Crystal	Space group	Functional	Result
monoclinic magnesium zinc cadmium oxide MgZnCdO$_3$	Cm	DFT (LDA)	ρ 5.436 g/cm³; average nearest-neighbor distance 1.982 Å; lattice parameter a 17.42 Å; lattice parameter b 3.297 Å; c 5.320 Å; conventional-cell β 90.03 °
cubic lead titanium tin oxide Pb$_2$TiSnO$_6$	Fm$\bar{3}$m	DFT (PBE)	ρ 8.512 g/cm³; average nearest-neighbor distance 2.161 Å; lattice parameter a 8.084 Å; Pb–neighbour distance averaged over the 12 closest atoms 2.858 Å